| Compound | Symmetry | Functional | Shear modulus (Hill average) [GPa] | Young's modulus (Hill average) [GPa] | Poisson's ratio (Hill average) | Longitudinal speed of sound in a polycrystal [km/s] | Transverse speed of sound in a polycrystal [km/s] | Elastic Debye temperature [K] |
|---|---|---|---|---|---|---|---|---|
| monoclinic HfTiWSi6 | P2 | PET-OMAD-S (machine-learned potential) | 114.5 | 277.7 | 0.213 | 6.468 | 3.907 | 530.6 |